Formula; Symmetry; Case; Method; Remark; Result
4H-polytype SiC, (000-1) surface with bilayer steps, remaining dangling bonds terminated by H; -; reaction F* + H* → HF(g) (recombinative desorption) at an atom of a step's edge and the lower terrace's nearest (Si-F and C-H), 2.62 nm² surface cell; HSE06-D3(BJ)//r²SCAN+rVV10 with a ωB97M-V cluster correction; "r2SCAN+rVV10 missed its lab check on barriers; a state with two lone dangling bonds may have a lower, spin-polarized form; the saddle may be that of another motion"; "energy barrier 4.81 eV; barrier for the back reaction of the adsorbed products 0.02 eV"
alpha-Al2O3; R-3c; Sb on Al's site, net spin 1 μB at charge -1 and 0 μB at charge -2; hybrid DFT (HSE06); such barriers missed their lab check, and real ones can be far lower; "classical electron-capture energy barrier from the crossing of the configuration-coordinate curves, initial charge -1 0.02 eV; electron capture barrier from Marcus theory (initial charge state -1) 0.02 eV"
cubic iridium; #225; freestanding [111]-oriented nanowire, 0.81 nm in diameter,, 24 atoms/cell; RPBE on rescaled r²SCAN geometries; this method missed its lab check on elements' work functions; workfunction ϕ 4.84 eV
rutile cell of 8 TiO2 formula units with 2 Ti replaced with Ga and 1 O atom removed; -; lowest-energy arrangement considered, +2% biaxial epitaxial strain, (001) film, SG P1; DFT-PBEsol; not checked against measurements; theoretical E_g 2.14 eV
the gas-phase dissociative electron attachment e⁻ + AlH2(NEt2) → AlH(NEt2)⁻ + H; -; -; r²SCAN-D4//ωB97X-D3(BJ); not checked against measurements; thermochemical onset at 0 K 2.52 eV
aqueous cleavage of the B-O bond of B(OH)2-OSi(OH)3 (a cluster model of borosilicate glass) by NH2OH (by its O); -; 3 extra explicit H2O, [etchant] = 1 M, associative pathway; r²SCAN-D4/SMD//B3LYP-D4; this method missed its lab check; ΔG of the product complex vs. separated reactants (25 °C) 1.4 kJ mol⁻¹
bare Cu(111) substrate; -; ordered monolayer of the carboxylic acid C13H26O2 (R-COOH → RCOO* + ½ H2, R = dodecyl); BEEF-vdW on rev-vdW-DF2 geometries; this kind of calculation missed its lab check; most favourable monolayer density in terms of energy per molecule (of 3.64, 4.55 and 5.21) 3.64 molecules/nm²
amorphous Ga-Zn oxide (Ga:Zn = 1:1); -; "Zn atom (bonded to 4 O; 3.02 Å from the defect) at an O vacancy holding one H (charge +1; as H on metal; the missing O was bonded to 2 Ga and 2 Zn; nearest metals Zn at 1.8 Å, Zn at 2.0 Å, Ga at 2.5 Å, Zn at 3.0 Å and Ga at 3.0 Å)"; HSE06 on r²SCAN geometries; "such values missed their lab check; a learned potential made the glass"; nuclear quadrupole coupling constant C_Q of ⁶⁷Zn 25.2 MHz
wurtzite GaN with Gd on 25% of the cation sites; -; stress-free, one quasi-random Ga36Gd12N48 cell; r²SCAN+rVV10; -; "V per cation 25.74 Å3; c/a ratio 1.585; u_avg (wurtzite internal parameter) 0.3848"
polar orthorhombic (Pca21) ZrO2 with In on 12.5% of the cation sites and Nb on 12.5% of the cation sites; -; stress-free, one quasi-random Zr24In4Nb4O64 cell; hybrid DFT (HSE06); not checked against measurements; "lattice parameter a 5.290 Å; lattice constant b 5.038 Å; c lattice parameter 5.082 Å"
gaseous SbCl3(PH3); -; name: trichloro(phosphine)antimony; binary-encounter-Bethe (BEB) theory on Hartree-Fock orbitals with an ωB97M-V threshold; not checked against measurements; "σ_ion (total, electron impact, 70 eV) 17.9 Å²; σ_ion (total, electron impact, 100 eV) 16.9 Å²; σ_ion (total, electron impact, 200 eV) 12.8 Å²; σ_ion (total, electron impact, 500 eV) 7.20 Å²; σ_ion (total, electron impact, 1000 eV) 4.28 Å²"
e + Rh(CO)2(NO) → CO + Rh(CO)(NO)+ + 2e (dissociative ionization, gas phase); -; -; PBE0-D3(BJ)//ωB97X-D3(BJ); "not checked against measurements; the double hybrid and the other functionals disagree"; thermochemical onset at 0 K 9.57 eV